At the r2SCAN meta-GGA level, the (010) face of orthorhombic ordered Hf0.5Zr1.5N (Amm2, #38) (7.6 Å thick film) shows a mean distance to the nearest neighbour of 2.217 Å, a distance between the film's outermost nuclei of 6.585 Å and a shortest distance between two atoms of 2.181 Å.
At the r2SCAN meta-GGA level, the (010) face of monoclinic Ni1 Pt3 W1 (C2/c, #15) (13.7 Å thick film) shows a mean distance to the nearest neighbour of 2.647 Å, a distance between the film's outermost nuclei of 12.21 Å and a shortest distance between two atoms of 2.618 Å.
At the DFT (PBEsol) level, the (11-20) face of rhombohedral Ho1 Rb1 S2 (R-3m, #166) (6.0 Å thick film) (remark: not the ground state) shows a mean distance to the nearest neighbour of 2.780 Å, a distance between the film's outermost nuclei of 4.582 Å and a shortest distance between two atoms of 2.567 Å.
According to HSE06 hybrid DFT, the (100) face of tetragonal Ac1 N4 V1 Zn2 (I-42m, #121) (10.7 Å thick film) has a mean distance to the nearest neighbour of 1.946 Å, a distance between the film's outermost nuclei of 9.935 Å and a shortest distance between two atoms of 1.764 Å.
According to r2SCAN meta-GGA, the (010) face of orthorhombic C2 V3 (Cmcm, #63) (13.9 Å thick film) has a mean distance to the nearest neighbour of 1.980 Å, a distance between the film's outermost nuclei of 13.00 Å and a shortest distance between two atoms of 1.914 Å.
At the DFT (PBEsol) level, a (100) film of CuAsSe2 (about 8 Å thick (on the ordered crystal's own axes), with P for the outermost As) shows a mean distance to the nearest neighbour of 2.325 Å, a height between the outermost atoms of 6.048 Å and a distance from a replaced site to the nearest atom of the rest of the film of 2.265 Å.
At the r2SCAN meta-GGA level, the (001) face of cubic Pb1 Te2 (Pa-3, #205) (7.6 Å thick film) shows a mean distance to the nearest neighbour of 2.834 Å, a distance between the film's outermost nuclei of 5.152 Å and a shortest distance between two atoms of 2.751 Å.
At the r2SCAN meta-GGA level, the (001) surface of V10Mn (C2/m) (9.7 Å film) shows a mean distance to the nearest neighbour of 2.372 Å, a distance between the film's outermost nuclei of 8.678 Å and a shortest distance between two atoms of 2.136 Å.
At the r2SCAN meta-GGA level, the (11-20) face of hexagonal Al2 Hf1 Pd4 Ti1 (P-6m2, #187) (6.3 Å thick film) shows a mean distance to the nearest neighbour of 2.573 Å, a distance between the film's outermost nuclei of 4.454 Å and a shortest distance between two atoms of 2.490 Å.
According to HSE06 hybrid DFT, the (110) face of monoclinic Br4 Cl2 Ti1 Tl2 (C2/m, #12) (11.5 Å thick film) has a mean distance to the nearest neighbour of 2.626 Å, a distance between the film's outermost nuclei of 9.124 Å and a shortest distance between two atoms of 2.283 Å.
At the r2SCAN meta-GGA level, the (010) face of orthorhombic Ge1 In1 La2 (Amm2, #38) (4.6 Å thick film) shows a mean distance to the nearest neighbour of 2.919 Å, a distance between the film's outermost nuclei of 2.904 Å and a shortest distance between two atoms of 2.797 Å.
At the HSE06+D3 level, a 2D sheet of rhombohedral Ca2 Cl2 S1 (R-3m, #166) (3-layer-thick film) shows a mean distance to the nearest neighbour of 2.758 Å, a height between the outermost atoms of 24.31 Å and a mean spacing of the layers of 9.110 Å.